Q: What does rev-vdW-DF2//r2SCAN+rVV10 give for the reaction CCTBA → Co2(CO)5(C6H10)* + CO* (CCTBA = dicobalt hexacarbonyl tert-butylacetylene) on Co(0001) (clean surface) (simulation cell cross-section 1.47 nm²) (remark: not checked against measurements)?
A: The ΔE_rxn (separated reactants → adsorbed products) is -4.16 eV.

Task: estimate the optB88-vdW//r2SCAN+rVV10 result for the reaction O-H* + Hf(NMe2)4 → O-Hf(NMe2)3* + HNMe2 (Hf(NMe2)4 = tetrakis(dimethylamido)hafnium) at a full inhibitor layer of 1-hexyne (bound by BuCCH + OH* → C6H9* + H2O; 5.0 per nm²), less one molecule per cell, on amorphous HfO₂ with 6.7 OH/nm² (simulation cell cross-section 1.19 nm²) (remark: not checked against measurements; a surface atom is drawn up, over an unknown barrier; an unconfirmed saddle; one patch of a glass that a learned potential made).
Answer: ΔETS (vs. separated reactants) 0.49 eV, transition-state energy relative to the adsorbed state 1.63 eV and shift of the transition-state energy by the inhibitor, inhibited less uninhibited surface, each at its best site 2.51 eV

Task: estimate the transition-state theory on rev-vdW-DF2//r2SCAN+rVV10 result for the reaction O-[C5H13O2Si]* + MoO2Cl2 → O-MoOCl2(O[C5H13O2Si])* at a full inhibitor layer of trimethoxy(propyl)silane (bound by Si(nPr)(OMe)3 + H* → SiC5H13O2* + CH4O; 2.0 per nm²), less one molecule per cell, on a-WO₃ with 4.1 OH/nm² (W native oxide model) (in-plane cell area 1.46 nm², pressure of the gas 10 Pa) (remark: not checked against measurements; from a constrained structure, not a true saddle; one patch of a glass that a learned potential made; with estimated vibrations).
Answer: log10(k/s⁻¹) from the adsorbed state at 400 °C -0.6

Task: estimate the r2SCAN+rVV10 result for the reaction Hf(NMe2)4 → Hf(NMe2)3* + NMe2* (Hf(NMe2)4 = tetrakis(dimethylamido)hafnium) at a full inhibitor layer of 1-hexene (bound by BuCHCH2 → C6H11* + ½ H2; 3.4 per nm²), less one molecule per cell, on W(110) (clean surface) (simulation cell cross-section 1.48 nm²) (remark: not checked against measurements).
Answer: ΔETS (vs. separated reactants) 0.96 eV, transition-state energy relative to the adsorbed state 1.90 eV, shift of the transition-state energy by the inhibitor, inhibited less uninhibited surface, each at its best site 4.55 eV and ΔE_rxn (separated reactants → adsorbed products) 0.79 eV

Task: estimate the transition-state theory on optB88-vdW//r2SCAN+rVV10 result for the reaction OH* + Si(OH)(OtBu)3 → C12H27O4Si* + H2O (Si(OH)(OtBu)3 = tris(tert-butoxy)(hydroxy)silane) at a full inhibitor layer of (dimethylamino)trimethylsilane (bound by SiMe3(NMe2) + H* → SiC3H9* + C2H7N; 2.8 per nm²), less one molecule per cell, on amorphous SiO2 with 4.1 OH per nm² (1.45 nm² cell, gas at 10 Pa) (remark: not checked against measurements; one patch of a glass that a learned potential made; the slab has a lower form; with estimated vibrations).
Answer: log10 of the net rate per site in s⁻¹ at 150 °C, ignoring competing reactions -6.4, log10 of the net rate per site in s⁻¹ at 250 °C, ignoring competing reactions -5.8 and log10 of the net rate per site in s⁻¹ at 350 °C, ignoring competing reactions -5.4

Q: What does transition-state theory on HSE06-D3(BJ)//r2SCAN+rVV10 give for (1-ethyl-1,4-cyclohexadiene)(ethylbenzene)ruthenium adsorbed on amorphous MoO3 with 4.1 OH per nm² (a model of molybdenum's native oxide) (1.46 nm² cell) (remark: not checked against measurements; one patch of a glass that a learned potential made)?
A: The Arrhenius activation energy for molecular desorption (250 °C) is 1.99 eV, the log10 k_des (k_des in s⁻¹) for desorption of the intact molecule at 150 °C is -4.8, the log10 k_des (k_des in s⁻¹) for desorption of the intact molecule at 250 °C is -0.3, the log10 k_des (k_des in s⁻¹) for desorption of the intact molecule at 350 °C is 2.8 and the log10 k_des (k_des in s⁻¹) for desorption of the intact molecule at 450 °C is 5.0.

Task: estimate the rev-vdW-DF2//r2SCAN+rVV10 result for tricarbonyl(1,3-cyclohexadiene)ruthenium adsorbed on a full inhibitor layer of acetic acid (bound by AcOH → C2H3O2* + ½ H2; 6.7 per nm²) on bare Cu(111) (1.48 nm² cell) (remark: not checked against measurements).
Answer: energy change on adsorption of the intact molecule (negative if bound) -0.33 eV

Task: estimate the r2SCAN+rVV10 result for the reaction Si(OH)(OtBu)3 → Si(OtBu)3* + OH* (Si(OH)(OtBu)3 = tris(tert-butoxy)(hydroxy)silane) at a full inhibitor layer of aniline (bound by aniline → C6H6N* + ½ H2; 2.6 per nm²), less one molecule per cell, on Mo(110) (clean surface) (simulation cell cross-section 1.54 nm²) (remark: not checked against measurements; from a constrained structure, not a true saddle).
Answer: ΔETS (vs. separated reactants) 0.31 eV, transition-state energy relative to the adsorbed state 1.77 eV and shift of the transition-state energy by the inhibitor, inhibited less uninhibited surface, each at its best site 2.21 eV

Q: What does transition-state theory on optB88-vdW//r2SCAN+rVV10 give for the reaction HfCl4 → HfCl3* + Cl* on bare tetragonal W₂N(001), β-Mo₂N-type (in-plane cell area 1.46 nm², pressure of the gas 10 Pa) (remark: r2SCAN+rVV10 missed its lab check on sticking probabilities; a structure isn't fully relaxed; its electronic state is in doubt; the slab has a lower form)?
A: The lg(k_rev/s⁻¹), T = 250 °C is 11.3.

Q: What does transition-state theory on optB88-vdW//r2SCAN+rVV10 give for the reaction [C6H6N]* + WCl5 → Cl* + [C6H6N]WCl4 at a full inhibitor layer of aniline (bound by aniline → C6H6N* + ½ H2; 4.5 per nm²) on bare TiN(100) (1.78 nm² cell, gas at 10 Pa) (remark: not checked against measurements; from a constrained structure, not a true saddle; its electronic state is in doubt; the adsorbed precursor is ionized, so this holds only at about one per cell; the top may be a constrained point on the way into the layer; with estimated vibrations)?
A: The Arrhenius activation energy of the reaction from the adsorbed state at 400 °C is 1.98 eV and the log10(k/s⁻¹) from the adsorbed state at 400 °C is -3.8.

Q: What does r2SCAN+rVV10 give for the reaction [C6H6N]* + HfCl4 → Cl* + [C6H6N]HfCl3 at a full inhibitor layer of aniline (bound by aniline → C6H6N* + H*; 2.7 per nm²), less one molecule per cell, on bare noncrystalline Al₂O₃ (simulation cell cross-section 1.11 nm²) (remark: not checked against measurements; from a constrained structure, not a true saddle; one patch of a glass that a learned potential made; the products lie above the transition state)?
A: The ΔETS (vs. separated reactants) is -0.18 eV.

Task: estimate the HSE06-D3(BJ)//r2SCAN+rVV10 result for the reaction MoOCl4 → MoOCl3* + Cl* (opening one of the surface's Si-Ge bonds) on H-terminated Si₀.₅Ge₀.₅(100)-(2×1) (one H per dimer atom) (simulation cell cross-section 1.22 nm²) (remark: r2SCAN+rVV10 missed its lab check on barriers; a lower path may exist; a spin crossing wasn't calculated; a structure isn't fully relaxed; an electron probably moves on adsorption; its electronic state is in doubt; one random arrangement of the alloy; other bonds change too).
Answer: transition-state energy relative to the adsorbed state 0.77 eV

Task: estimate the transition-state theory on r2SCAN+rVV10 result for the reaction Ru(EtCp)2 → C14H17Ru* + H* (by C-H scission, with the H going to the surface's O; Ru(EtCp)2 = bis(ethylcyclopentadienyl)ruthenium) at a full inhibitor layer of aniline (bound by aniline → C6H6N* + ½ H2; 4.0 per nm²) on Ru(0001) with a (2×2) overlayer of 0.25 ML O in hcp hollow sites (in-plane cell area 1.76 nm², pressure of the gas 10 Pa) (remark: not checked against measurements; the inhibitors move aside, over an unknown barrier; the product can fall back, so it assumes a further step that takes 1 s; with estimated vibrations).
Answer: log10 of the net rate per site in s⁻¹ at 150 °C, ignoring competing reactions -28.4, log10 of the net rate per site in s⁻¹ at 250 °C, ignoring competing reactions -25.6 and log10 of the net rate per site in s⁻¹ at 350 °C, ignoring competing reactions -23.8

Q: What does r2SCAN+rVV10 give for the reaction N-H* + RuCp2 → N-Ru(C5H5)* + CpH (RuCp2 = bis(cyclopentadienyl)ruthenium) on amorphous Si3N4 with 4.3 F and 4.3 NH per nm² (1.16 nm² cell) (remark: one patch of a glass that a learned potential made; the slab has a lower form)?
A: The dTS(H–C) of the bond formed in the reaction is 1.33 angstrom, the dTS(Ru–N) of the bond formed in the reaction is 2.17 angstrom, the N–H separation at the saddle point for the bond that breaks is 1.38 angstrom, the Ru-C interatomic distance at the TS geometry (min. of 5 bonds broken in the reaction) is 2.27 angstrom, the longest of the 5 scissile Ru–C bond lengths in the TS geometry is 3.06 angstrom and the lower limit of the transition-state imaginary frequency is 1165 cm-1.

Q: What does transition-state theory on HSE06-D3(BJ)//r2SCAN+rVV10 give for the reaction Si-H* + MoOCl4 → Si-Cl* + MoHOCl3 on hydrogen-terminated silicon (110) surface with one H atom on each topmost Si (in-plane cell area 1.25 nm², pressure of the gas 10 Pa) (remark: r2SCAN+rVV10 missed its lab check on sticking probabilities; an electron probably moves on adsorption; its electronic state is in doubt; the path was followed in a higher electronic state; with estimated vibrations)?
A: The log10(k/s⁻¹) from the adsorbed state at 250 °C is 0.0.

Q: What does transition-state theory on rev-vdW-DF2//r2SCAN+rVV10 give for the reaction MoO2Cl2 → MoO2Cl* + Cl* at a full inhibitor layer of butanethiol (bound by BuSH → C4H9S* + ½ H2; 7.0 per nm²) on Rh(111) (clean surface) (in-plane cell area 0.99 nm², pressure of the gas 10 Pa) (remark: not checked against measurements; an inhibitor lifts off the surface, over an unknown barrier; an unconfirmed saddle; includes a rearrangement of the surface; its electronic state is in doubt; r2SCAN+rVV10's magnetism here may be an artefact; the inhibitors move aside, over an unknown barrier; with estimated vibrations)?
A: The Arrhenius activation energy of the reaction from the adsorbed state at 400 °C is 1.58 eV, the log10(k/s⁻¹) from the adsorbed state at 400 °C is 0.7 and the log10 of the one-way (forward) rate per site in s⁻¹ at 400 °C, with no reverse reaction is -9.5.

Q: What does transition-state theory on optB88-vdW//r2SCAN+rVV10 give for the reaction C6H9* + H2 → hexyne + H* at a full inhibitor layer of 3-hexyne (bound by hexyne → C6H9* + H*; 2.6 per nm²) on clean (001) surface of C54-TiSi₂ (in-plane cell area 1.57 nm², pressure of the gas 10 Pa) (remark: r2SCAN+rVV10 missed its lab check on layers' densities and losses; other bonds change too; the slab has a lower form)?
A: The log10 of the net rate per site in s⁻¹ at 150 °C, ignoring competing reactions is -13.3, the log10 of the net rate per site in s⁻¹ at 250 °C, ignoring competing reactions is -9.0, the log10 of the net rate per site in s⁻¹ at 350 °C, ignoring competing reactions is -6.1 and the log10 of the net rate per site in s⁻¹ at 450 °C, ignoring competing reactions is -4.1.